Calculated properties

DFT (r2SCAN) gives a neutral vacant Ba site (Va_{Ba}) (next to 6 Au, 1 Ba and 6 Ge) in Ba₄Au₅Ge₃ (space group No. 8) (36-atom cell) a density of states N(E) averaged over approximately EF ± 0.4 eV of 0.388 states/eV per atom.
GAM gives Zr-site Pd (Pd_{Zr}) in ZrB₂ (space group No. 164) (1 in 18) a density of states N(E) averaged over approximately EF ± 0.4 eV of 0.167 states/eV per atom.
DFT (r2SCAN) predicts that C-site Si (Si_{C}) in Mo₂C (space group No. 60) (25% Si) has a density of states N(E) averaged over approximately EF ± 0.4 eV of 0.602 states/eV per atom.
HSE06+D3(BJ) gives a neutral Pt vacancy (next to 3 Se and 3 Te) in Pt2Se3Te (space group P1) (36-atom cell) a density of states N(E) averaged over approximately EF ± 0.4 eV of 0.189 states/eV per atom.